First-principles data

bare TiN(100), reaction RuO4 → RuO3* + O* at a full inhibitor layer of CF3COOH (bound by CF3COOH → C2O2F3* + ½ H2; 5.6 per nm²), 1.78 nm² cell; optB88-vdW//r²SCAN+rVV10 (remark: not checked against measurements; other bonds change too; the inhibitors move aside, over an unknown barrier); reaction energy (from the separated reactants to the adsorbed products): 0.41 eV
amorphous SiO2 surface with an OH density of 4.1 nm⁻², reaction Mo(cht)(CO)3 → Mo(cht)(CO)2* + CO (Mo(cht)(CO)3 = tricarbonyl(cycloheptatriene)molybdenum) at a full inhibitor layer of acetic acid (bound by AcOH + OH* → C2H3O2* + H2O; 3.4 per nm²), less one molecule per cell,, lateral cell area: 1.45 nm²; ωB97M-V//r²SCAN+rVV10 (remark: not checked against measurements; one patch of a glass that a learned potential made; the slab has a lower form); reaction energy (from the separated reactants to the separated products): 0.75 eV
CH2CH(ads) → C2H2(ads) + H(ads) on the Mo(321) surface; r²SCAN+rVV10//rev-vdW-DF2 (remark: not checked against measurements); reaction energy (each species adsorbed separately): -1.03 eV
amorphous Si3N4 with surface densities of 4.3 NH2 and 4.3 NH per nm², reaction N-H* + Ru(EtCp)2 → N-Ru(EtCp)* + EtCpH (Ru(EtCp)2 = bis(ethylcyclopentadienyl)ruthenium) at a full inhibitor layer of butyltrihydroxysilane (bound by Si(nBu)(OH)3 + NH2* → SiC4H11O3* + NH3; 3.4 per nm²), less one molecule per cell,, lateral cell area: 1.16 nm²; r²SCAN+rVV10 (remark: not checked against measurements; its edge-sharing tetrahedra may be unusually reactive; one patch of a glass that a learned potential made; the reference layer relaxed to a lower form; the slab has a lower form); reaction energy (from the separated reactants to the adsorbed products): 1.67 eV
Si(100) (2×1) reconstructed surface with every dimer atom capped by one H, reaction Si-H* + Ru(dmbd)(CO)3 → Si-Ru(CO)3(dmbd·H)* (Ru(dmbd)(CO)3 = tricarbonyl(2,3-dimethylbutadiene)ruthenium), lateral cell area: 1.18 nm²; ωB97M-V//r²SCAN+rVV10 (remark: not checked against measurements); reaction energy (from the separated reactants to the adsorbed products): -0.45 eV
surface dissociation step N2(ad) → 2 N(ad) on ruthenium(0001) with a pre-existing fluorine coverage of 11.8 atoms per nm², simulation cell of 1.02 nm² in the surface plane; RPBE//rev-vdW-DF2 (remark: not checked against measurements); reaction energy (each species adsorbed separately): 0.31 eV
W(110) with a terrace Br density of 3.5 per nm², etch step *WBr2 + *Br → WBr3(g) (the W is an adatom, and takes Br from the terrace), lateral cell area of 1.13 nm²; rev-vdW-DF2//r²SCAN+rVV10 (remark: not checked against measurements); reaction energy (to the adsorbed products, before desorption): 0.84 eV
SiH2Br_ads → SiHBr_ads + H_ads on silicon-terminated tetragonal MoSi2(112); r²SCAN+rVV10//rev-vdW-DF2 (remark: not checked against measurements); reaction energy (each species adsorbed separately): -0.45 eV
the reaction Al(dmap)(CH3)* → Al(CH3)* + dmap* on Al/Ni-terminated NiAl(110), dmap: 1-dimethylamino-2-propoxide; rev-vdW-DF2 (remark: this method puts whole depositions too far uphill); reaction energy (each species adsorbed separately): 0.76 eV
surface reaction Ta(CH3)2Cl2(a) → Ta(CH3)2Cl(a) + Cl(a) on the N termination of ε-TaN(10-11); rev-vdW-DF2 (remark: this method puts whole depositions too far uphill); reaction energy (each species adsorbed separately): -0.80 eV
the reaction Sc(Me-amd)* → Sc* + Me-amd* on Sc/Si-terminated ScSi(010) (axes c < a < b), Me-amd: N,N'-dimethylacetamidinate; optB88-vdW//rev-vdW-DF2 (remark: this method puts whole depositions too far uphill; the program warned about an electronic state); reaction energy (each species adsorbed separately): 0.98 eV
SiClF2* → SiClF* + F* on C49 TiSi2(021) (Si-terminated, a < c < b setting); optB88-vdW//rev-vdW-DF2 (remark: not checked against measurements); reaction energy (each species adsorbed separately): 0.09 eV
reaction of adsorbed N,N'-dimethylacetamidinate with adsorbed HCOOH to give adsorbed N,N'-dimethylacetamidine and adsorbed HCOO on Cu(111), HMe-amd: N,N'-dimethylacetamidine, Me-amd: N,N'-dimethylacetamidinate; RPBE//rev-vdW-DF2 (remark: not checked against measurements); reaction energy (each species adsorbed separately): -0.42 eV
elementary reaction Rh(acac)3(ads) → Rh(CH3C(O)CHC(CH2)O)(acac)2(ads) + H(ads) on the Rh(211) surface, acac: acetylacetonate; optB88-vdW//rev-vdW-DF2 (remark: this method puts whole depositions too far uphill); reaction energy (each species adsorbed separately): -1.65 eV
bare monoclinic ZrO2(-111), reaction HfCl3* → HfCl2* + Cl* (further dissociation; following HfCl4 → HfCl3* + Cl*; the grafted Hf is bonded to two O of the surface), 1.33 nm² slab cell; r²SCAN+rVV10 (remark: not checked against measurements); reaction energy: 0.58 eV; reaction energy (to the product, at the best site found): 0.45 eV
amorphous Ta2O5 surface with an OH density of 4.7 nm⁻², reaction O-H* + Hf(NMe2)4 → O-Hf(NMe2)3* + HNMe2 (Hf(NMe2)4 = tetrakis(dimethylamido)hafnium) at a full inhibitor layer of ethanol (bound by EtOH + OH* → C2H5O* + H2O; 4.7 per nm²), less one molecule per cell,, lateral cell area: 1.27 nm²; rev-vdW-DF2//r²SCAN+rVV10 (remark: not checked against measurements; one patch of a glass that a learned potential made; the slab has a lower form); reaction energy (from the separated reactants to the adsorbed products): -1.71 eV; reaction energy (from the separated reactants to the separated products): -1.59 eV
amorphous Si2N2O surface terminated with 1.7 NH2, 3.4 OH and 3.4 NH groups per nm², reaction O-H* + PCl3 → O-PCl2* + HCl, lateral cell area: 1.18 nm²; r²SCAN+rVV10 (remark: not checked against measurements; its edge-sharing tetrahedra may be unusually reactive; one patch of a glass that a learned potential made; the slab has a lower form); reaction energy (from the separated reactants to the separated products): -0.37 eV; reaction energy (from the separated reactants to the separated products, with the surface annealed): -0.48 eV
Si0.5Ge0.5(100)-(2×1), with one Cl on each dimer atom, etch step (*Si)GeCl3 + Cl2(g) → *SiCl + GeCl4(g) (Cl2 breaking the last Ge-Si back bond; once the site has reacted with 2 Cl2), at a site where one Ge atom starts bonded to Cl at 2.17, Cl at 2.17, Cl at 2.17, Si at 2.52 Å, 1.22 nm² cell; r²SCAN+rVV10 (remark: not checked against measurements; includes the strain of a crowded layer; one random arrangement of the alloy); reaction energy (from the separated reactants to the separated products): -3.62 eV
reaction Ru(tmm)* → Ru(CH2C(CH)CH2)* + H* on Al-terminated RuAl(100), tmm: trimethylenemethane; optB88-vdW//rev-vdW-DF2 (remark: this method puts whole depositions too far uphill); reaction energy (each species adsorbed separately): 0.59 eV
formation of Al* and N(CH3)2* from Al(N(CH3)2)* over the Al-terminated (110) facet of Al3Ti; rev-vdW-DF2 (remark: this method puts whole depositions too far uphill); reaction energy (each species adsorbed separately): -0.17 eV
CH2OH* dissociation into CH2* and OH* on the Si/Ti-terminated Ti5Si3(0001) surface; rev-vdW-DF2 (remark: not checked against measurements; the program warned about an electronic state); reaction energy (each species adsorbed separately): -2.11 eV
IrH(CO)3(a) → Ir(CO)3(a) + H(a) on IrAl(110)-Al/Ir; optB88-vdW//rev-vdW-DF2 (remark: this method puts whole depositions too far uphill); reaction energy (each species adsorbed separately): -0.57 eV
Cu2O(100) with 5.6 bridging OH per nm² (a model of copper's native oxide), reaction C5H7O2* + H2O → Hacac + OH* at a full inhibitor layer of acetylacetone (enol) (bound by Hacac + OH* → C5H7O2* + H2O; 2.8 per nm²), 1.43 nm² cell; r²SCAN+rVV10 (remark: this method missed its lab check on layers' densities and losses); reaction energy (from the separated reactants to the adsorbed products): -0.42 eV; reaction energy (from the separated reactants to the separated products): 0.35 eV; desorption energy of the gaseous product: 0.77 eV
ring-opening step cyclo[CCCCHCHCH]* -> CCHCHCHCC* on the Ir(211) surface; RPBE//rev-vdW-DF2 (remark: not checked against measurements); reaction energy (each species adsorbed separately): 0.04 eV